Ag-doped antipolar orthorhombic Pbca Hf0.5Zr0.5O2 with 6.25% Ag on the cation sites and 4.69% charge-compensating O vacancies on the O sites (stress-free, Hf15Zr15Ag2O61 SQS supercell, one configuration) was studied in DFT (PBEsol) (remark: not checked against measurements), where its energy relative to the polar Pca21 phase equals -9.8 meV per formula unit. P42/nmc tetragonal Hf0.5Zr0.5O2 containing 12.5% lanthanum and 6.25% tungsten on the metal sites (stress-free, Hf13Zr13La4W2O64 SQS supercell, one configuration) was studied in r2SCAN+rVV10 (remark: this method missed its lab check; the tetragonal cell is distorted, and is tetragonal only on average), where its energy relative to the polar Pca21 phase equals -36.0 meV per formula unit. Within r2SCAN+rVV10, tetragonal (P42/nmc) Hf0.5Zr0.5O2 with Y on 6.25% of the cation sites and P on 6.25% of the cation sites (stress-free, one quasi-random Hf14Zr14Y2P2O64 cell) (remark: this method missed its lab check; the tetragonal cell is distorted, and is tetragonal only on average) is found to have an energy relative to the polar Pca21 phase of -102.0 meV per formula unit. Within r2SCAN meta-GGA, Hf0.25Zr0.75O2:Y (6.25 cat%) in the monoclinic P21/c phase with compensating V_O on 1.56% of sites (stress-free, Zr23Hf7Y2O63 SQS supercell, one configuration) (remark: not checked against measurements) is found to have an energy relative to the polar Pca21 phase of -45.1 meV per formula unit. Within DFT (PBEsol), Hf0.5Zr0.5O2 in the antipolar Pbca structure, dual-substituted on the cation sublattice with 6.25% Ge and 6.25% Ce (stress-free, Hf14Zr14Ge2Ce2O64 SQS supercell, one configuration) (remark: not checked against measurements) is found to have an energy relative to the polar Pca21 phase of 8.7 meV per formula unit. Within r2SCAN+rVV10, non-polar orthorhombic (Pbcn) ZrO2 with Sc on 12.5% of the cation sites and W on 6.25% of the cation sites (stress-free, one quasi-random Zr26Sc4W2O64 cell) (remark: not checked against measurements) is found to have an energy relative to the polar Pca21 phase of 64.1 meV per formula unit. Within DFT-LDA, monoclinic (P21/c) HfO2 with Y on 3.12% of the cation sites and P on 3.12% of the cation sites (stress-free, one quasi-random Hf30YPO64 cell) (remark: not checked against measurements) is found to have an energy relative to the polar Pca21 phase of -40.9 meV per formula unit. Within HSE06 on r2SCAN+rVV10 geometries, non-polar orthorhombic (Pbcn) Hf0.5Zr0.5O2 with Sc on 6.25% of the cation sites and W on 3.12% of the cation sites (stress-free, one quasi-random Zr15Hf14Sc2WO64 cell) (remark: not checked against measurements) is found to have an energy relative to the polar Pca21 phase of 5.3 meV per formula unit. antipolar orthorhombic (Pbca) ZrO2 with La on 6.25% of the cation sites and H on 3.12% of the anion sites (stress-free, one quasi-random Zr30La2O62H2 cell) was studied in DFT-LDA (remark: not checked against measurements), where its energy relative to the polar Pca21 phase equals -7.2 meV per formula unit. Within DFT-LDA, Hf0.5Zr0.5O2 in the antipolar Pbca structure, dual-substituted on the cation sublattice with 12.5% Sc and 6.25% W (stress-free, Hf13Zr13Sc4W2O64 SQS supercell, one configuration) (remark: not checked against measurements) is found to have an energy relative to the polar Pca21 phase of -10.7 meV per formula unit. monoclinic P21/c HfO2 co-doped with La (6.25%) and P (6.25%) on the cation sublattice (stress-free, Hf28La2P2O64 SQS supercell, one configuration) was studied in r2SCAN+rVV10 (remark: not checked against measurements; the polar phase is strongly distorted), where its energy relative to the polar Pca21 phase equals -33.6 meV per formula unit. Within HSE06 on r2SCAN+rVV10 geometries, antipolar orthorhombic (Pbca) Hf0.5Zr0.5O2 with N on 1.56% of the anion sites and F on 1.56% of the anion sites (stress-free, Hf16Zr16O62NF SQS supercell, one configuration) (remark: not checked against measurements) is found to have an energy relative to the polar Pca21 phase of -10.0 meV per formula unit. Within DFT-LDA, P42/nmc tetragonal ZrO2 containing 6.25% calcium and 6.25% molybdenum on the metal sites (stress-free, Zr28Ca2Mo2O64 SQS supercell, one configuration) (remark: the same calculation in r2SCAN+rVV10 missed its lab check) is found to have an energy relative to the polar Pca21 phase of -23.2 meV per formula unit. Within DFT-LDA, HfO2 in the antipolar Pbca structure, dual-substituted on the cation sublattice with 9.38% La and 9.38% V (stress-free, Hf26La3V3O64 SQS supercell, one configuration) (remark: not checked against measurements; the polar phase is strongly distorted) is found to have an energy relative to the polar Pca21 phase of 12.3 meV per formula unit. Hf0.75Zr0.25O2:Al (6.25 cat%) in the monoclinic P21/c phase with compensating V_O on 1.56% of sites (stress-free, Hf23Zr7Al2O63 SQS supercell, one configuration) was studied in DFT-LDA (remark: not checked against measurements), where its energy relative to the polar Pca21 phase equals -42.7 meV per formula unit. Within DFT (PBEsol), P42/nmc tetragonal ZrO2 containing 3.12% lanthanum and 3.12% vanadium on the metal sites (stress-free, Zr30LaVO64 SQS supercell, one configuration) (remark: the same calculation in r2SCAN+rVV10 missed its lab check) is found to have an energy relative to the polar Pca21 phase of -7.6 meV per formula unit. Within r2SCAN+rVV10, P42/nmc tetragonal HfO2 containing 12.5% yttrium and 6.25% tungsten on the metal sites (stress-free, Hf26Y4W2O64 SQS supercell, one configuration) (remark: this method missed its lab check; the tetragonal cell is distorted, and is tetragonal only on average) is found to have an energy relative to the polar Pca21 phase of -0.8 meV per formula unit. Within DFT (PBEsol), Ca:HfO2, tetragonal P42/nmc, 3.12% cation-site substitution with 1.56% compensating and 3.12% additional uncompensated O-site vacancies (stress-free, Hf31CaO61 SQS supercell, one configuration) (remark: the same calculation in r2SCAN+rVV10 missed its lab check; the tetragonal cell is distorted, and is tetragonal only on average) is found to have an energy relative to the polar Pca21 phase of 44.8 meV per formula unit. Within DFT-LDA, Hf0.5Zr0.5O2 in the antipolar Pbca structure, dual-substituted on the cation sublattice with 3.12% Ba and 3.12% W (stress-free, Hf15Zr15BaWO64 SQS supercell, one configuration) (remark: not checked against measurements) is found to have an energy relative to the polar Pca21 phase of -20.9 meV per formula unit. Within DFT (PBEsol), antipolar orthorhombic (Pbca) ZrO2 with N on 3.12% of the anion sites and F on 3.12% of the anion sites (σ = 0, Zr32O60N2F2 supercell) (remark: not checked against measurements) is found to have an energy relative to the polar Pca21 phase of -12.4 meV per formula unit. Within r2SCAN+rVV10, P42/nmc tetragonal HfO2 containing 6.25% barium and 6.25% tungsten on the metal sites (stress-free, Hf28Ba2W2O64 SQS supercell, one configuration) (remark: this method missed its lab check; the tetragonal cell is distorted, and is tetragonal only on average) is found to have an energy relative to the polar Pca21 phase of -5.5 meV per formula unit. the nonpolar orthorhombic Pbcn polymorph of Hf0.75Zr0.25O2 at an Mg cation fraction of 3.12% and a compensating O-vacancy site fraction of 1.56% (stress-free, Hf23Zr8MgO63 SQS supercell, one configuration) was studied in r2SCAN meta-GGA (remark: not checked against measurements), where its energy relative to the polar Pca21 phase equals 45.3 meV per formula unit. m-ZrO2 (P21/c) with 1.56% N and 1.56% F on the anion sublattice (σ = 0, Zr32O62NF supercell) was studied in HSE06 on r2SCAN+rVV10 geometries (remark: not checked against measurements), where its energy relative to the polar Pca21 phase equals -65.5 meV per formula unit. vacancy-compensated antipolar Pbca-HfO2 (3.12 cation% La, 3.12 cation% Y, 1.56% of O sites vacant) (stress-free, Hf30LaYO63 SQS supercell, one configuration) was studied in r2SCAN meta-GGA (remark: not checked against measurements), where its energy relative to the polar Pca21 phase equals -14.5 meV per formula unit. Within r2SCAN meta-GGA, non-polar orthorhombic (Pbcn) Hf0.5Zr0.5O2 with Zn on 3.12% of the cation sites and W on 3.12% of the cation sites (stress-free, one quasi-random Hf15Zr15ZnWO64 cell) (remark: not checked against measurements) is found to have an energy relative to the polar Pca21 phase of 26.7 meV per formula unit. Within DFT (PBEsol), non-polar orthorhombic (Pbcn) HfO2 with La on 12.5% of the cation sites and compensating vacancies on 3.12% of the O sites, with the dopants clustered on neighbouring sites (σ = 0, Hf28La4O62 supercell) (remark: not checked against measurements; the polar phase is strongly distorted) is found to have an energy relative to the polar Pca21 phase of 71.1 meV per formula unit. Gd-doped antipolar orthorhombic Pbca Hf0.25Zr0.75O2 with 12.5% Gd on the cation sites and 3.12% charge-compensating O vacancies on the O sites (stress-free, Zr21Hf7Gd4O62 SQS supercell, one configuration) was studied in HSE06 on r2SCAN+rVV10 geometries (remark: not checked against measurements; the polar phase is strongly distorted; a more distorted form of the stress-free polar phase is lower), where its energy relative to the polar Pca21 phase equals -21.0 meV per formula unit. Within DFT (PBEsol), monoclinic P21/c Hf0.5Zr0.5O2 co-doped with Al (12.5%) and Mo (6.25%) on the cation sublattice (stress-free, Hf13Zr13Al4Mo2O64 SQS supercell, one configuration) (remark: not checked against measurements) is found to have an energy relative to the polar Pca21 phase of -63.9 meV per formula unit. monoclinic (P21/c) ZrO2 with Al on 6.25% of the cation sites and Cl on 3.12% of the anion sites (stress-free, one quasi-random Zr30Al2O62Cl2 cell) was studied in r2SCAN+rVV10 (remark: not checked against measurements), where its energy relative to the polar Pca21 phase equals -29.4 meV per formula unit. Hf0.5Zr0.5O2 in the tetragonal P42/nmc structure with Al replacing 3.12% of the cations and H replacing 1.56% of the anions (stress-free, Zr16Hf15AlO63H SQS supercell, one configuration) was studied in DFT-LDA (remark: the same calculation in r2SCAN+rVV10 missed its lab check), where its energy relative to the polar Pca21 phase equals 25.0 meV per formula unit. Within HSE06 on r2SCAN+rVV10 geometries, ZrO2 in the antipolar Pbca structure, dual-substituted on the cation sublattice with 6.25% Zn and 6.25% Mo (stress-free, Zr28Zn2Mo2O64 SQS supercell, one configuration) (remark: not checked against measurements) is found to have an energy relative to the polar Pca21 phase of 5.5 meV per formula unit. Mg:Hf0.5Zr0.5O2, monoclinic P21/c, with Mg on 3.12% of cation sites, compensating V_O on 1.56% and uncompensated V_O on 1.56% of O sites (stress-free, Zr16Hf15MgO62 SQS supercell, one configuration) was studied in HSE06 on r2SCAN+rVV10 geometries (remark: not checked against measurements), where its energy relative to the polar Pca21 phase equals -58.6 meV per formula unit.